Simulation summary

MnHg<sub>3</sub>Se<sub>4</sub> (P-43m), in the ferromagnetic phase / GGA-PBEsol / total magnetic moment per atom: 0.6 Bohr magnetons per atom
NiCo<sub>5</sub>Ge<sub>3</sub> (P6<sub>3</sub>/mcm), pressure: 6 GPa / MS-B86bl / total magnetic moment per atom: 0.3 Bohr magnetons per atom
Fe<sub>2</sub>TlTe<sub>3</sub> (Cmcm), moments aligned in the same direction / MS0 / total magnetic moment per atom: 0.8 Bohr magnetons per atom
Cu2Co2In3Sn (Pmm2) / DFT-LDA / total magnetic moment per atom: 0.2 Bohr magnetons per atom
Fe<sub>4</sub>CoNi<sub>2</sub> (Fmm2), under biaxial strain of +3% in the (001) plane, other dimensions fixed / r²SCAN / total magnetic moment per atom: 2.1 Bohr magnetons per atom
CrAl (Fd-3m) / PBEsol+SOC / total magnetic moment per atom: 0.0 Bohr magnetons per atom
Ti<sub>2</sub>Ta<sub>2</sub>CoAl<sub>7</sub> (Imm2), -1% equibiaxial strain in (001) / r²SCAN / total magnetic moment per atom: 0.1 Bohr magnetons per atom
V<sub>2</sub>SnO<sub>6</sub> (P-31m), collinear AFM, moments changing sign from one (0001) plane to the next / DFT-LDA / total magnetic moment per atom: 0.0 Bohr magnetons per atom
Co<sub>2</sub>Pt<sub>2</sub>NiAl (C2/m), uniaxial strain ∥ [001]: -3% / r²SCAN (remark: doubtful: the cells may be in different spin or electronic states, so their differences needn't come from the stated change) / total magnetic moment per atom: 0.7 Bohr magnetons per atom
Rb<sub>4</sub>IrS<sub>4</sub> (C2/m) / vdW-DF-cx (remark: not the ground state) / total magnetic moment per atom: 0.3 Bohr magnetons per atom
Fe<sub>5</sub>Sn (P-3m1) / v2-sregTM / total magnetic moment per atom: 1.9 Bohr magnetons per atom
Zn<sub>3</sub>PrBi<sub>2</sub> (P-3m1), +1.2% equibiaxial strain in (0001) / HSE / total magnetic moment per atom: 0.3 Bohr magnetons per atom